Within r2SCAN, Li3(N3)Br2 (C2) is found to have a volume of 18.9 A^3/atom. RbTlSe (No. 11) was studied in r2SCAN+rVV10, where its computed minimum vertical gap between the valence and conduction bands equals 1.87 eV. Within r2SCAN, LiCoSe2 (P-3m1) is found to have a net magnetic moment μ of 0.00 Bohr magnetons per atom. Within r2SCAN+rVV10, gamma-Na2BeF4 is found to have a density of 2.58 g/cm3, a formation energy ΔE_cp relative to the most competing phases of -25 meV/atom and a cohesive energy of 4.66 eV atom⁻¹. In the lab, it shows a density of 2.47 g/cm³ (orthorhombic, 298 K). LiYCu4Te4 (No. 10) was studied in r2SCAN+rVV10, where its conduction-band density of states effective mass equals 0.60 m0, its smallest principal value of the conduction-band effective mass tensor equals 0.27 m0, its electron effective mass in the heaviest direction equals 2.84 m0, its energy separation to the next conduction band at the CBM equals 1.15 eV, its density of states effective mass of holes m_dh equals 0.60 m0 and its hole effective mass in the lightest direction equals 0.17 m0. In2Ga4O9 (P63/mcm) was studied in r2SCAN, where its volume equals 11.0 A^3/atom. Within r2SCAN+rVV10, RhReAs2Te2 (No. 18) (remark: without LO-TO splitting) is found to have a highest-frequency Γ mode without LO–TO splitting of 284 cm-1. Within vdW-DF-cx, Nb3Te2 (No. 139) is found to have a density of 8.07 g/cm3 and a density of states at the Fermi energy of 0.50 per eV per atom. Within r2SCAN, ReGaSi (No. 129) is found to have a ΔE_f of -0.22 eV atom⁻¹. ErMg (No. 221) was studied in PBEsol, where its full-QHA α_V/3 at room temperature (PBEsol) equals 15.5 ppm/K, its proportion of the positive thermal expansion contribution cancelled by negative-Grüneisen phonons at room temperature in PBEsol equals 0.0 % and its adiabatic temperature rise per unit pressure at room temperature (PBEsol) equals 8.3 K/GPa. Li2PdSb (F-43m) was studied in PBEsol, where its ξ_clean equals 2988 nm, its product λ⟨ω²⟩ of EPC constant and mean square phonon frequency equals 162 meV², its London magnetic penetration depth of the defect-free crystal equals 39 nm and its Allen–Dynes logarithmic average frequency equals 12.4 meV. Th4Si3 (I-43d) was studied in PBEsol, where its full-QHA α_V/3 at room temperature (PBEsol) equals 7.9 ppm/K, its PBEsol thermal expansion mode cancellation ratio −α_neg/α_pos at room temperature equals 0.0 % and its mean linear CTE mismatch vs 8 × 10⁻⁶/K (300–1000 K, PBEsol) equals 0.2 ppm/K. HfP2 (No. 129) was studied in PBEsol, where its density equals 8.36 g/cm3 and its density of states at the Fermi energy equals 0.36 per eV per atom. Experimentally, HfP2 (Pnma) has a density of 8.165 g/cm³ (X-ray). TlAsS4 (Pnc2) was studied in rev-vdW-DF2, where its net magnetic moment μ equals 0.00 Bohr magnetons per atom. Ga2AsSeBr (Cmc21) was studied in r2SCAN, where its electron band mass equals 0.23 m0. NbSe2Br2 (No. 2) was studied in an independent-particle absorption spectrum (r2SCAN, shifted to HSE06's gap), where its electronic contribution to the relative permittivity at the independent-particle level equals 6.97, its independent-particle birefringence Δn in the long-wavelength limit equals 0.245, its independent-particle refractive index in the long-wavelength limit equals 2.64 and its computed optical absorption edge minus bandgap equals 0.14 eV.